First-principles data

formula; symmetry; functional; result
AlN6Sc5; Pmmm, #47; r2SCAN; lowest Γ-point phonon frequency excluding acoustic modes (imaginary reported as negative) -95.85 cm-1
Cu3In2GaO6; C2/m; PBEsol; lowest Γ-point phonon frequency excluding acoustic modes (imaginary reported as negative) 56.26 cm-1
AlSnTi2; I-4m2, #119; r2SCAN; "lowest Γ-point phonon frequency excluding acoustic modes (imaginary reported as negative) 146.2 cm-1; phonon-induced electrical resistivity parallel to the basal plane at 300 K 26.33 micro-ohm cm; phonon-limited electrical resistivity ρc at 300 K 26.66 micro-ohm cm; electron-phonon mass enhancement parameter λ 0.295; mean free path of electrons at 300 K 5.972 nm"
CdSTe2Zn2; I-4m2, #119; HSE06; lowest Γ-point phonon frequency excluding acoustic modes (imaginary reported as negative) 41.49 cm-1
NaRbS2Zn; P3m1, #156; PBEsol; lowest Γ-point phonon frequency excluding acoustic modes (imaginary reported as negative) 63.16 cm-1
Al2O4Zn; Cmcm, #63; MACE-MPA-0 (machine-learned potential); lowest Γ-point phonon frequency excluding acoustic modes (imaginary reported as negative) 60.80 cm-1
Sc3SeTe2; Immm, #71; HSE06; lowest Γ-point phonon frequency excluding acoustic modes (imaginary reported as negative) 53.75 cm-1
HfN2Zr2; Immm, #71; PET-MAD-S 1.6 (machine-learned potential); lowest Γ-point phonon frequency excluding acoustic modes (imaginary reported as negative) 127.8 cm-1
La2Pt2SbP; P3m1; PET-OMat-S (machine-learned potential); lowest Γ-point phonon frequency excluding acoustic modes (imaginary reported as negative) 54.83 cm-1
ordered Cd0.4Zn0.6S0.6Se0.4; R3m, #160; PET-MAD-S 1.6 (machine-learned potential); lowest Γ-point phonon frequency excluding acoustic modes (imaginary reported as negative) 27.03 cm-1
Bi2Cd2Sr; P-3m1, #164; r2SCAN; lowest Γ-point phonon frequency excluding acoustic modes (imaginary reported as negative) 34.53 cm-1
As3Ga5InN3; P3m1, #156; PET-MAD-S 1.6 (machine-learned potential); lowest Γ-point phonon frequency excluding acoustic modes (imaginary reported as negative) 35.50 cm-1